compound & space group & case & method & remark & result & measured \\
\hline
ordered Zr$_{0.5}$Ti$_{0.5}$Te$_{2}$ & C2/m & at p = 3 GPa & r²SCAN+D3(BJ) & - & volume per atom 27 Å^3/atom & - \\
VS$_{2}$ & R3m & - & rVV10 & - & mean density of states in a window of roughly ±0.2 eV centred on E$_{F}$ 0.491 states/eV per atom; average band velocity magnitude at E$_{F}$ 1.567 10⁵ m/s; spin polarization near the Fermi level -63.25 %; maximum site-projected spin moment 0.783 μ_B & - \\
CdZn$_{5}$Se$_{3}$Te$_{3}$ & P3m1 & - & PBEsol & - & minimum optical phonon frequency ω$_{min}$ at the Γ point (imaginary modes negative) 23.18 1/cm; mean κ$_{lat}$ (T = 300 K) 3.873 W/mK; in-plane (⊥ c) lattice thermal conductivity at 300 K 4.646 W/mK; average κ$_{L}$ at 300 K (isotopically pure) 3.978 W/mK & - \\
Mg$_{3}$CdSTe$_{3}$ & R3m & - & PBEsol & - & hole effective mass m$_{h}$* harmonically averaged over directions 0.373 m₀; shear modulus (VRH average) 13.17 GPa; VRH Young's modulus 35.69 GPa; C11 64.14 GPa; C12 34.16 GPa & - \\
CrB-type YGe & - & [010], [100] shear strain component = +1.2% & r²SCAN+D3(BJ)+SOC & - & theoretical electronic band gap 0.0 eV & unstrained YGe (Cmcm): band gap = 0 eV (metallic, no gap) \\
GeBiSe$_{3}$ & P$\bar{3}$1m & - & HSE06+D3(BJ) & - & bulk elastic modulus 33 GPa & - \\
Li$_{3}$InAl$_{2}$Se$_{6}$ & I$\bar{4}$ & - & r2SCAN & - & ε(0) 7 & - \\
KNaCs$_{2}$Se$_{2}$ & P4mm & - & r²SCAN+D3(BJ) & - & volume per atom 39 Å^3/atom & - \\
ordered PbGe$_{0.5}$Sn$_{0.5}$ & R$\bar{3}$m & - & optB86b-vdW & - & mean density of states in a window of roughly ±0.2 eV centred on E$_{F}$ 0.220 states/eV per atom & - \\
NbRuGe & P-6m2 & - & r2SCAN & - & mean density of states in a window of roughly ±0.2 eV centred on E$_{F}$ 0.468 states/eV per atom; average band velocity magnitude at E$_{F}$ 6.005 10⁵ m/s; unscreened plasma energy averaged over polarisation directions 5.557 eV; ω$_{p}$ (basal plane) 4.795 eV; ω$_{p}$ ∥ c 6.830 eV; product of resistivity and electron mean free path, averaged over directions 10.34 10⁻¹⁶ Ω m² & - \\
Zr$_{2}$ZnN & R$\bar{3}$m & - & r2SCAN & - & mean density of states in a window of roughly ±0.2 eV centred on E$_{F}$ 0.474 states/eV per atom; average band velocity magnitude at E$_{F}$ 3.825 10⁵ m/s; shear modulus (VRH average) 73.78 GPa; VRH Young's modulus 187.3 GPa; C11 276.1 GPa; C12 68.68 GPa & - \\
MnNi4 & Immm & - & r2SCAN & - & E$_{f}$ -0.1 eV atom⁻¹ & - \\
In3Ga4SbAs6 & Cm & - & PET-OMat-S (machine-learned potential) & - & bulk elastic modulus 50 GPa & - \\
rhombohedral WS$_{2}$ & - & (0001) biaxial strain, ε$_{∥}$ = +2.4%, ε$_{⊥}$ = 0 & PET-MAD-S 1.6+D3(BJ) (machine-learned potential) & - & E$_{strained}$ − E$_{unstrained}$ 20.52 meV per atom; mean in-plane stress σ$_{∥}$ (positive = tensile) 7.575 GPa & - \\
Fr$_{2}$CsCuF$_{6}$ & Fm$\bar{3}$m & - & HSE06 & without LO-TO splitting & highest optical phonon frequency at Γ 494 1/cm & - \\
Sc3Bi2 & R-3m & - & LDA & - & mean density of states in a window of roughly ±0.2 eV centred on E$_{F}$ 1.130 states/eV per atom & - \\